According to r2SCAN with HSE06 band edges, the Nb3Pb/Cd2SeTe (001) contact (remark: this method failed its lab check) has a Schottky barrier Φ_n of -0.01 eV and a Schottky barrier Φ_p of 1.11 eV.
At the DFT (r2SCAN) level, TiSi2 on Si(111), with segregated B shows an interface energy of 1.34 J/m².
According to r2SCAN+rVV10 with HSE06 band edges, the NiAs (10-10)/Mg4Nb2O9 (0001) contact (remark: this method failed a lab check: a barrier's change between two metals on one substrate) has a Schottky barrier Φ_n of 3.69 eV and a Schottky barrier Φ_p of 1.55 eV.
According to DFT (r2SCAN), the HfRh3/Ge (110) contact has an interface energy of 0.22 J/m².
According to r2SCAN+rVV10, the interface between W (110) and CoSi2 (111) (fluorite type) has a separation between the metal and substrate slabs of 1.96 Å.
According to r2SCAN+rVV10 with HSE06 band edges, Pm-3m LuMg(100) on Pnna GeAsSe(001) (remark: this method failed a lab check: a barrier's change between two metals on one substrate) has a Schottky barrier Φ_n of 1.45 eV and a Schottky barrier Φ_p of 0.83 eV.
According to r2SCAN+rVV10, Cu2ZnSiTe4 (001) on top of PbSe (100) has a work of separation (WoS) of 0.55 J/m², a shortest nearest-neighbour distance across the interface of 2.41 Å and an interface dipole potential of 0.43 eV.
At the r2SCAN with HSE06 band edges level, the NiSi2/BP (001) contact (remark: this method failed a lab check: a barrier's change between two contacts on one III–V crystal; this method failed a lab check: a barrier's change between two nitrides or other such compounds on Si or Ge) shows a Schottky barrier Φ_n of 1.16 eV and a Schottky barrier Φ_p of 0.78 eV.
According to r2SCAN+rVV10 with HSE06 band edges, R-3 CaPdF6(01-12) on I-42d CuBSe2(101) has a ΔE_v (CaPdF6 relative to CuBSe2) of -3.26 eV and a ΔE_c (CaPdF6 relative to CuBSe2) of -1.17 eV.
At the r2SCAN with HSE06 band edges level, the Hf2Pd/AlP (110) contact (remark: this method failed its lab check) shows a Schottky barrier Φ_n of 0.44 eV and a Schottky barrier Φ_p of 1.82 eV.
According to r2SCAN with HSE06 band edges, the LaIr2/Si (111) contact (remark: this method failed its lab check) has a Schottky barrier Φ_n of 0.64 eV and a Schottky barrier Φ_p of 0.48 eV.
According to r2SCAN+rVV10, MoC (10-10) on top of ZnSb2O6 (100) (remark: this method failed a lab check: work of separation) has a work of separation (WoS) of 2.14 J/m².
According to DFT (r2SCAN), the PtIn2/ZnO (000-1) contact has an interface energy of 1.24 J/m².
According to r2SCAN+rVV10 with HSE06 band edges, F-43m InSb(110) on P63mc CdS(11-20) has a ΔE_v (InSb relative to CdS) of 1.73 eV and a ΔE_c (InSb relative to CdS) of -0.37 eV.
At the r2SCAN with HSE06 band edges level, TaN on Ga2AsSb(110) (remark: this method failed a lab check: a barrier's change between two contacts on one III–V crystal; this method failed a lab check: a barrier's change between two nitrides or other such compounds on Si or Ge) shows a Schottky barrier Φ_n of 0.24 eV and a Schottky barrier Φ_p of 0.18 eV.
At the r2SCAN+rVV10 with HSE06 band edges level, monoclinic ZrO2 (11-1) on CdTe (100) shows a ΔE_v (ZrO2 relative to CdTe) of -3.28 eV and a ΔE_c (ZrO2 relative to CdTe) of 0.63 eV.
At the DFT (r2SCAN) level, the CuZn/InP (001) contact shows an interface energy of 0.86 J/m².
At the r2SCAN+rVV10 level, Co2MnAl (110) on top of AlInAs2 (100) [zincblende (110)] (remark: this method failed a lab check: work of separation) shows a work of separation (WoS) of 2.34 J/m².
According to r2SCAN with HSE06 band edges, the α-FeSi2/Si (111) contact, with segregated Sb (remark: this method failed its lab check) has a Schottky barrier Φ_n of 0.51 eV and a Schottky barrier Φ_p of 0.61 eV.
According to r2SCAN+rVV10, P6/mmm TaB2(0001) on P63/mmc InSe(0001) has a shortest nearest-neighbour distance across the interface of 2.51 Å and an interface dipole potential of -0.17 eV.
According to r2SCAN+rVV10, I-42d CuInTe2(110) on F-43m AlSb(110) (remark: this method missed its lab check) has a ΔE_c (CuInTe2 relative to AlSb) of -0.75 eV.
According to DFT (r2SCAN), H as an interstitial at the interface of TiN(111) on GaN(10-10) (3.03×10¹⁴ per cm²) (remark: the contact is strongly strained; a lone dopant may differ; an idealized interface; this method failed its lab check on Si and Ge) has an energy of the interstitial configuration in the interior of the GaN layer, measured from the primary interface site of 4.19 eV, an energy difference, interfacial interstitial minus principal interface site of 0.00 eV and an energy of the interstitial configuration in the interior of the TiN layer, measured from the primary interface site of 3.43 eV.
At the DFT (r2SCAN) level, YGa2 on 6H-SiC(000-1) shows an interface energy of 1.70 J/m².
At the r2SCAN+rVV10 level, Ni2Si (100) on top of LiB3O5 (100) shows a shortest nearest-neighbour distance across the interface of 1.98 Å and an interface dipole potential of 0.30 eV.
According to r2SCAN with HSE06 band edges, the PdGa/O-terminated diamond (001) contact (remark: this method failed its lab check) has a Schottky barrier Φ_n of 3.77 eV and a Schottky barrier Φ_p of 1.53 eV.
At the HSE06 with spin–orbit coupling level, the HgCdTe (62.5% Hg)/CdTe heterojunction on a (110) CdTe substrate shows a ΔE_c (CdTe relative to Hg0.625Cd0.375Te) of 0.747 eV, a ΔE_v (Hg0.625Cd0.375Te relative to CdTe) of 0.309 eV, a computed bandgap of Hg0.625Cd0.375Te of 0.210 eV and a computed bandgap of CdTe of 1.266 eV.
At the DFT (r2SCAN) level, the Mg3La/Si (110) contact shows an interface energy of -0.62 J/m².
At the r2SCAN+rVV10 with HSE06 band edges level, the Rh (110)/CoSb3 (110) contact (remark: this method failed a lab check: a barrier's change between two metals on one substrate) shows a Schottky barrier Φ_n of 0.60 eV and a Schottky barrier Φ_p of 0.20 eV.
At the DFT (r2SCAN) level, the GdB6/3C-SiC (001) contact shows an interface energy of 2.08 J/m².
According to DFT (r2SCAN), TiN on 4H-SiC(000-1) has an interface energy of 1.00 J/m².
At the r2SCAN+rVV10 with HSE06 band edges level, Pnma SrTa2O6(100) on F-43m GaN(110) shows a ΔE_v (SrTa2O6 relative to GaN) of -2.07 eV and a ΔE_c (SrTa2O6 relative to GaN) of -0.27 eV.
According to r2SCAN+rVV10 with HSE06 band edges, TiCoSb (110) on Cu2CdSiTe4 (001) has a ΔE_v (TiCoSb relative to Cu2CdSiTe4) of -0.21 eV and a ΔE_c (TiCoSb relative to Cu2CdSiTe4) of 0.05 eV.